We ran r2SCAN+rVV10 on a surface Ta atom (bonded to 10 Ta, and to Ru of the adsorbate; 0.1 Å above the adsorbate-free surface's top heavy atom; one of 2 alike) beside the adsorbed product of the step RuCp2 → Ru(C5H5)* + C5H5* on pristine Ta(110) (coverage 0.81 per nm²) (remark: the product may have lower forms) and found that its d_min(Ta–Ta) is 2.81 Å, its longest Ta–Ta bond length is 3.39 Å and its interatomic distance of the Ta-Ru bond (substrate to adsorbate) is 2.77 Å.